Al3NSb2 [P3m1], lattice fixed to that of Al3NAs2 by TPSS => computed E_gap 0.00 eV
InAlN2 [P3m1], on the lattice of GaAlN2 by optB86b-vdW => computed E_gap 1.51 eV; vs measured: Al0.5In0.5N (alloy, wurtzite, P63mc): optical gap = 2.56 eV (film, sputtered on sapphire, degenerate n-type 10^20-10^21 cm-3, Burstein-Moss shifted)